{"compound": "Na2AgTaO4", "space_group": "P2/c", "method": "r2SCAN", "bulk modulus [GPa]": 75}
{"compound": "filled skutterudite CeRu4P12", "method": "r2SCAN", "bulk modulus [GPa]": 174}
{"compound": "monoclinic barium dititanate", "space_group": "C2", "method": "r2SCAN", "bulk modulus [GPa]": 132}
{"compound": "CsCl-type TlBr", "space_group": "Pm-3m", "method": "r2SCAN", "bulk modulus [GPa]": 25, "lab value": "bulk modulus 22.3 GPa (single crystal, 298 K, from single-crystal elastic constants)"}
{"compound": "rhombohedral Tm2Zn17", "space_group": "R-3m", "method": "r2SCAN", "bulk modulus [GPa]": 98}